First-principles data

Formula  Symmetry  System  measured  Method  Remark  Result
potassium niobium oxide (KNbO3)  P4mm, tetragonal  under uniaxial strain of +2% in the [001] direction  unstrained KNbO3 (perovskite, Amm2): static permittivity = 700 (298 K)  DFT (LDA)  -  total (electronic + ionic) dielectric constant 357.2
Li2O  Fm-3m  +4.5% uniaxial strain along [111]  -  DFT (LDA)  -  hole effective mass (harmonic mean over directions) 1.384 mₑ; strain energy per atom 6.935 meV/atom; uniaxial normal stress (compression negative) 6.196 GPa
scandium sulfide (Sc3S2)  R-3m, rhombohedral  +2.4% uniaxial deformation along [0001], cell otherwise fixed  -  DFT-r2SCAN  -  calculated bandgap energy 0.00 eV
hafnium tantalum nitride (Hf2TaN2)  R-3m, rhombohedral  -  -  DFT-PBEsol  -  bulk resistivity at room temperature 34.0 μΩ·cm
GaAl3BAs5  R3m  -  -  DFT-HSE06  -  calculated minimum direct band gap 0.883 eV
Ba-Mg-Ag compound BaMg2Ag3  P6/mmm, hexagonal  -  -  DFT-r2SCAN  -  lattice parameter along the a axis 6.143 angstrom; unit cell dimension c 4.405 angstrom; calculated density 5.876 g/cm³; avg. NN distance rNN 2.948 angstrom; mean separation ⟨d⟩ between barium and its 18 closest neighbors 3.702 angstrom
Al2CFeMnY  Pmmm, orthorhombic  -  -  DFT-HSE06  -  DOS near EF (about ±0.4 eV) 0.251 states/eV per atom; spin polarisation in the vicinity of the Fermi level 20.12 %; maximum site-projected spin moment 3.037 μB
Pd3In  Pm-3m  +1.6% uniaxial strain along [110], other dimensions held  -  SevenNet-0 (machine-learned potential)  without LO-TO splitting  highest Γ-point phonon frequency 161 cm^-1
TiV2Ir  F-43m  -  -  DFT-PBEsol  -  average volume per atom 13.6 Å3/atom
O4SiZn2  P-3m1, trigonal  -  O4SiZn2 (R-3): formation enthalpy = -1636.7 kJ/mol (298 K)  SOGGA  -  ΔEf -1.94 eV atom⁻¹
Ba2GaSi  Amm2  -  -  DFT-r2SCAN  doubtful: two programs disagree under PBEsol  avg. NN distance rNN 3.009 angstrom; lattice parameter along the a axis 4.277 angstrom; ⟨d⟩ from the Ga site to its 2 NNs 2.568 angstrom
calcium tin tungsten oxide (CaSnWO6)  P312, trigonal  -  -  DFT (LDA)  doubtful  hole effective mass (harmonic mean over directions) 3.229 mₑ